Calculated properties

compound  space group  theory  result
Ca2LuPt7P3  I-4m2, tetragonal  DFT (PBEsol)  cell volume per atom 17 Å3/atom
LiO2Br  P42/ncm, tetragonal  SevenNet-l3i5+D3(BJ) (machine-learned potential)  lowest zone-centre optic mode frequency (negative when imaginary) 72.97 1/cm
LuNbO4  I41/amd, tetragonal  r2SCAN meta-GGA  lattice parameter a 7.153 Å; c 6.607 Å; theoretical density 6.521 g/cm3; avg. NN distance rNN 1.907 Å
NaLiTiTeO6  R3, rhombohedral  HSE06 hybrid DFT  lowest photon energy hν with α ≥ 10 μm⁻¹ 5.280 eV; reflectance (589 nm) 8.755 %; index of refraction at 589 nm 1.840; optical constant k at λ = 589 nm 0.000; index of refraction at 193 nm 2.032; optical constant k at λ = 193 nm 0.770